Simulation summary

Q: What does DFT (PBEsol) give for the band of the Si-H stretch of SiH bonded to Ge and two Si (one mode per cell) at the reacting site after the step SiH2* → SiH* + H* (bridging neighbouring atoms of two dimers in one row (Si and Ge)) on otherwise bare Si(001)-2×1 (slab model with a cell area of 2.4 nm²) (remark: the product may have lower forms)?
A: The mean bond distance of the stretching bonds is 1.526 angstrom.

Task: estimate the r2SCAN+rVV10 result for a (111) superlattice composed of the perovskites SrTiO3 and LaAlO3 (2 and 2 cation planes in turn, stress-free, space group R3) (remark: not checked against measurements; functionals give different space groups).
Answer: avg. bond distance for Al 1.909 angstrom, minimum bond length around Al 1.899 angstrom, ECoN(Al) 6, maximum atomic displacement of Al relative to its ideal position 0.04 angstrom and maximum atomic displacement of O relative to its ideal position 0.19 angstrom

Task: estimate the HSE06 on r2SCAN+rVV10 geometries result for tetragonal (P42/nmc) ZrO2 with Er on 6.25% of the cation sites and compensating vacancies on 1.56% of the O sites (stress-free, one quasi-random Zr30Er2O63 cell) (remark: the same calculation in r2SCAN+rVV10 missed its lab check).
Answer: energy referenced to the polar Pca21 structure 4.9 meV per formula unit

Q: What does DFT-LDA give for C-doped antipolar orthorhombic Pbca ZrO2 with 12.5% of the cation sites occupied by C (stress-free, Zr28C4O64 SQS supercell, one configuration) (remark: not checked against measurements)?
A: The total energy relative to monoclinic is 56.9 meV per formula unit.

Task: estimate the RPBE//rev-vdW-DF2 result for Mo(CO) adsorbed on Mo/N-terminated β-Mo2N(001) (remark: the same calculation in rev-vdW-DF2 missed its lab check).
Answer: formation energy ΔE_f with respect to solid molybdenum and gaseous CH4, H2O and H2 3.30 eV

Task: estimate the LAK on r2SCAN geometries result for a Zn atom (bonded to 3 O and 1 H; to 4 O without the defect; 1.89 Å from the defect) at an O vacancy holding two H (charge 0; as two H on metals; the missing O was bonded to 2 Ga and 2 Zn; nearest metals Ga at 1.8 Å, Zn at 2.1 Å, Ga at 2.7 Å, Zn at 2.7 Å and Zn at 3.6 Å) in amorphous InGaZnO4 of low density (5.24 g/cm³) (remark: such values missed their lab check; a learned potential made the glass; includes a lasting rearrangement of the glass; the sign means little, as η is near 1).
Answer: ⁶⁷Zn C_Q -27.6 MHz

Q: What does rev-vdW-DF2 give for HCN on (010)-oriented ScSi with a mixed Sc/Si terminating layer (crystal axes chosen so that c < a < b) (remark: this method missed its lab check on binding energies)?
A: The adsorption Gibbs free energy ΔG_ads(T, p) at T = 200 °C and p = 10 Pa, harmonic approximation is -0.60 eV, the adsorption Gibbs free energy ΔG_ads(T, p) at T = 300 °C and p = 10 Pa, harmonic approximation is -0.35 eV and the adsorption Gibbs free energy ΔG_ads(T, p) at T = 400 °C and p = 10 Pa, harmonic approximation is -0.11 eV.

Q: What does r2SCAN+rVV10//rev-vdW-DF2 give for BHN(C(CH3)(NCH3))(CH3)* → BN(C(CH3)(NCH3))(CH3)* + H* on the Ru(10-15) surface (remark: the same calculation in rev-vdW-DF2 missed its lab check; a bond is so stretched that an adsorbate may be little more than its pieces)?
A: The activation barrier relative to the adsorbed reactant is 0.02 eV.

Task: estimate the r2SCAN+rVV10 result for strontium-doped tetragonal Hf0.5Zr0.5O2 (space group P42/nmc) with Sr on 3.12% of its cation sites and compensating vacancies on 1.56% of its O sites (film constrained in plane to the (111) net of the polar phase, biaxially strained by -3%, own lowest-energy orientation, alloy modeled by one Zr16Hf15SrO63 SQS) (remark: the tetragonal cell is distorted, and is tetragonal only on average).
Answer: average dynamical charge of Sr, Born (transverse) 2.56 e, average dynamical charge of Hf, Born (transverse) 5.13 e, average dynamical charge of Zr, Born (transverse) 5.21 e and average dynamical charge of O, Born (transverse) -2.58 e

Q: What does PBEsol ΔSCF on r2SCAN+rVV10 geometries give for an O atom (in C5HF6O2; bonded to C, and to Hf of the surface; one of 2 alike) of reacted hexafluoroacetylacetone (enol) (split into C5HF6O2 (on Hf) and H (on O)) on hydroxylated monoclinic HfO2 (-111) facet with 2.3 terminal OH and 2.3 μ-OH groups per nm² (adsorbate coverage of 0.76 per nm²) (remark: not checked against measurements; other products may be lower)?
A: The core-level O 1s binding-energy shift (relative to O bonded to C in gaseous Hhfac) is -1.73 eV.

Task: estimate the r2SCAN+rVV10 result for perovskite SrTiO3 with 1 Sr replaced by La and 1 Ti by Ga in a supercell of 8 formula units (stress-free P1 structure, one SQS configuration, axes of the pseudocubic cell with a ≤ b ≤ c) (remark: this method missed its lab check; functionals disagree on how polar it is; the cell is polar, so this may be a frozen ferroelectric's response; its symmetry isn't settled; omits the quantum motion that keeps real SrTiO3 non-polar).
Answer: ω_soft (E ∥ a) 75 cm⁻¹, soft-mode frequency (E ∥ b) 38 cm⁻¹, soft-mode frequency (E ∥ c) 38 cm⁻¹, soft-mode fraction of the ionic dielectric tensor component ε_ion,aa 0.12, soft-mode fraction of the ionic dielectric tensor component ε_ion,bb 0.17 and soft-mode fraction of the ionic dielectric tensor component ε_ion,cc 0.20

Q: What does LC-ωPBE-D3(BJ)/SMD//B3LYP-D4 give for the aqueous reaction of HCl with SiF3–NHSiH3 (a molecular model of silicon nitride) to cleave the Si–N linkage (3 additional explicit water molecules, 1 M preassociated etchant, associative pathway) (remark: this method missed its lab check)?
A: The Gibbs free energy change from the separated reactants to the product complex at 25 °C is -25.3 kJ mol⁻¹.

Q: What does ωB97X-D3(BJ) give for the transition state of the gas-phase ligand exchange WH2Cp2 + Al(CH3)2Cl → WHCp2Cl + AlH(CH3)2 (singlet path)?
A: The incipient Al–H bond distance is 1.63 angstrom and the Mayer bond order of the forming Al-H bond is 0.64.

Task: estimate the transition-state theory on r2SCAN+rVV10 (no better than guessing on published processes) result for the initial uptake of bis(ethylcyclopentadienyl)ruthenium after the inhibitor hexafluoroacetylacetone (enol) (100 Pa; a layer with a one-molecule gap in each cell wherever it stays) on bare Cu(111) surface versus a methylated amorphous SiO2 surface used to model SiOCH, with 2.8 Si-CH3 and 1.4 OH per nm² (p_precursor = 10 Pa) (remark: this method missed its lab check on sticking probabilities; first steps on ideal surfaces, not a film's selectivity; one patch of a glass that a learned potential made; the slab may have a lower form; this approach missed its lab check on selectivity; uptake on Cu(111) may be too high; uptake on SiOCH may be too high).
Answer: log10 of the uptake rate ratio of Cu(111) to SiOCH at 250 °C 12.6 and log10 of the uptake rate ratio of Cu(111) to SiOCH at 350 °C 9.9

Task: estimate the optB88-vdW on rev-vdW-DF2 geometries result for an ordered monolayer of the silanetriol C12H28O3Si (O-H* + R-Si(OH)3 → O-Si(OH)2R* + H2O, R = dodecyl) on 4H-SiC(0001), with one OH on each top Si atom (Γ = 3.49 molecules nm⁻², 2/cell) (remark: this kind of calculation missed its lab check; on the hexagonally stacked one of this polytype's two terraces; such changes were mostly too negative; the silanes aren't cross-linked).
Answer: surface-dipole contribution to the work function change on coating (vacuum-level step, no band bending) 0.99 eV

Q: What does rev-vdW-DF2 on r2SCAN+rVV10 geometries give for one He atom in amorphous sp²-BN (remark: not checked against measurements; the glass is a bond-switching model)?
A: The insertion energy at the most favorable site (from the gas phase, negative when bound, median across 5 cells) is -0.06 eV.

Q: What does r2SCAN+rVV10//rev-vdW-DF2 give for the rhodium (111) surface with adsorbed NH3 (periodic surface cell of 1.01 square nanometres) (remark: at best metastable in rev-vdW-DF2; the slab's lower magnetic state isn't used)?
A: The mean adsorption energy (per adsorbate, negative for favorable adsorption) at a surface density of 7.9 nm⁻² is -0.64 eV.

Q: What does LAK on r2SCAN geometries give for a Zn atom (bonded to 5 O at 2.03 to 2.24 Å) in amorphous InZnO_x (In/Zn = 1/3) (quenched, defect-free, sample ID 3) (remark: such values missed their lab check; a learned potential made the glass)?
A: The ⁶⁷Zn C_Q is 18.3 MHz.

Q: What does r2SCAN meta-GGA give for interstitial H near the interface of SiO2 on 4H-SiC(1-100) (2.0 Å into the 4H-SiC from interface 1, bonded to 1 C + 1 Si at charge +1, bonded to 1 C at charge -1) (remark: one site in one model; the same calculation in HSE06 missed its lab check)?
A: The thermodynamic transition level ε(+1/-1) relative to the 4H-SiC valence band maximum is 1.30 eV.

Q: What does rev-vdW-DF2 give for Si/Ti-terminated Ti5Si3(0001) with adsorbed CH3CH2CH2 (remark: the program warned about an electronic state)?
A: The sum of net atomic Bader charges over the adsorbate is -0.65 e, the work function shift on adsorption at 1 adsorbate per 1.44 nm² is -0.40 eV and the highest harmonic vibrational frequency of the adsorbate is 3017 cm⁻¹.

Q: What does HSE06-D3(BJ)//r2SCAN+rVV10 give for the reaction N-H* + HfBr4 → N-HfBr3* + HBr (first ligand exchange) on beta-Si3N4 (0001) surface, 6.0 NH2/nm² + 6.0 NH/nm² (1.50 nm² simulation cell) (remark: not checked against measurements)?
A: The overall reaction energy, from separated reactants to separated products is -0.33 eV, the ΔE_rxn from the separated reactants to the separated products, at the most favourable site found is -1.19 eV, the product-complex energy relative to the separated reactants (products adsorbed, not yet desorbed) is -1.13 eV and the E_des (product) is 0.79 eV.

Q: What does RPBE//r2SCAN+rVV10 give for the etch step *ReBr2 + *Br → ReBr3(g) (the Re is an adatom, and takes Br from the terrace) on Re(0001) with 3.8 Br/nm² on the terrace (in-plane supercell area: 1.05 nm2) (remark: not checked against measurements)?
A: The reaction energy, final state the adsorbed product in its most stable form found is 0.42 eV.

Q: What does r2SCAN+rVV10 give for polar orthorhombic (Pca21) Hf0.5Zr0.5O2 with Ca on 3.12% of the cation sites and compensating vacancies on 1.56% of the O sites ((001) layer under equibiaxial strain of -1%, one Zr16Hf15CaO63 special quasi-random cell, domain-wall-free polarization reversal through the tetragonal phase)?
A: The V_TS per cation is 33.22 Å³ and the computed electronic band gap (at the transition state) is 4.39 eV.

Task: estimate the RPBE-D3//r2SCAN+rVV10 result for AlCl3 on the bare GaN(10-10) surface (coverage 1.01 per nm², reacted: split into AlCl2 (on Ga and N) and Cl (on Ga), 1 Al-Cl bond opened) (remark: not checked against measurements; counts from the monomer, though the vapour can be largely dimers; other products may be lower).
Answer: reaction energy for chemisorption from the gas, with reaction at the surface (negative = exothermic) -3.18 eV

Q: What does ωB97X-D3(BJ) give for gaseous Ru(NH2) (name: amidoruthenium)?
A: The harmonic frequency ω_1 (of 6 modes, lowest first) is 129 cm⁻¹, the harmonic frequency ω_2 (of 6 modes, lowest first) is 634 cm⁻¹, the harmonic frequency ω_3 (of 6 modes, lowest first) is 658 cm⁻¹, the harmonic frequency ω_4 (of 6 modes, lowest first) is 1568 cm⁻¹, the harmonic frequency ω_5 (of 6 modes, lowest first) is 3564 cm⁻¹ and the harmonic frequency ω_6 (of 6 modes, lowest first) is 3658 cm⁻¹.

Task: estimate the DFT (PBEsol) result for the band of the torsion of CH3 bonded to C (one mode per cell) at the reacting site after the step O-H* + Si(nPr)Cl3 → O-Si(nPr)Cl2* + HCl on (101) surface of α-cristobalite SiO2 with 4.9 Q³ silanols/nm² (slab model with a cell area of 1.6 nm²) (remark: such values missed their lab check in r2SCAN+rVV10; the product may have lower forms; less sure, as it couples to atoms that were held).
Answer: harmonic vibrational wavenumber ν̃ 245 cm⁻¹

Q: What does PBEsol on r2SCAN geometries give for a Mo-for-W substitution (Mo_W) in WSi2 (tungsten disilicide) (space group I4/mmm) (element-rich limits at μ_i = μ_i(pure element) or where a vacancy formation energy reaches zero, other compounds neglected) (remark: not checked against measurements; may not be converged with the cell's size)?
A: The heat of solution of bulk molybdenum at the W-rich limit is -0.48 eV and the heat of solution of bulk molybdenum at the Si-rich limit is -1.81 eV.

Q: What does harmonic transition-state theory on optB88-vdW//rev-vdW-DF2 give for the splitting of CH2OH* into CH2* and OH* on the (010) face of NiSi terminated by nickel and silicon (b the shortest axis, c the longest) (remark: the same calculation in rev-vdW-DF2 missed its lab check on barriers)?
A: The base-10 logarithm of the forward reaction rate constant in s⁻¹ at 200 °C is 9.7, the base-10 logarithm of the forward reaction rate constant in s⁻¹ at 300 °C is 10.4, the base-10 logarithm of the forward reaction rate constant in s⁻¹ at 400 °C is 10.9 and the log10 of the reverse rate coefficient in s⁻¹ per surface site at 300 °C, for unit coverages of the reacting species is -3.1.

Q: What does B3LYP-D4/C-PCM give for the second intermediate in the aqueous cleavage of the Ti-O bond of Ti(OH)3-OSi(OH)3 (a cluster model of a silicate of Ti) by HF (3 further explicit waters, etchant at 1 mol/L, a path on which the metal first binds the new group; at this point: with the bond whole and a new group other than water on the metal)?
A: The Ti–O_LG distance (LG: leaving group) is 2.130 angstrom, the internuclear separation R(Ti–F) of the new bond is 1.860 angstrom and the angle θ between the newly formed bond and the bond to the leaving group (LG) is 156 °.

Q: What does transition-state theory on rev-vdW-DF2//r2SCAN+rVV10 give for the reaction Hf(NMe2)4 → C8H23HfN4* + H* (by C-H scission; Hf(NMe2)4 = tetrakis(dimethylamido)hafnium) at a full inhibitor layer of butanethiol (bound by BuSH → C4H9* + S* + ½ H2; 2.7 per nm²), less one molecule per cell, on pristine W(110) (1.48 nm² slab cell, gas phase at 10 Pa) (remark: not checked against measurements; an unconfirmed saddle; assumes that the H is carried off; with estimated vibrations)?
A: The log10(r_net / s⁻¹) per site at 150 °C, competing reactions neglected is 0.1, the log10(r_net / s⁻¹) per site at 250 °C, competing reactions neglected is -1.2 and the log10(r_net / s⁻¹) per site at 350 °C, competing reactions neglected is -2.1.

Task: estimate the HSE06 on r2SCAN geometries result for an O atom (bonded to 3 In and 1 Ga; 3.26 Å from the defect) at an O vacancy holding one H (charge +1; as H on metal; the missing O was bonded to 2 In and 2 Zn; nearest metals In at 2.0 Å, Zn at 2.2 Å, In at 2.3 Å, Zn at 2.6 Å and In at 3.4 Å) in amorphous phase of In-Ga-Zn-O with 4:2:3 cation stoichiometry (remark: such values missed their lab check; a learned potential made the glass).
Answer: ¹⁷O quadrupole coupling C_Q (eQV_zz/h) 2.98 MHz

Q: What does DFT (PBEsol) give for epsilon-NiIn (remark: not checked against measurements)?
A: The areal ballistic conductance for transport normal to the (0001) plane is 0.930 ×10¹⁵ S/m², the areal ballistic conductance for transport normal to the (10-10) plane is 0.344 ×10¹⁵ S/m², the areal ballistic conductance for transport normal to the (11-20) plane is 0.349 ×10¹⁵ S/m², the areal ballistic conductance for transport normal to the (10-11) plane is 0.723 ×10¹⁵ S/m² and the ⟨G/A⟩ in the ballistic limit, averaged over all plane normals is 0.579 ×10¹⁵ S/m².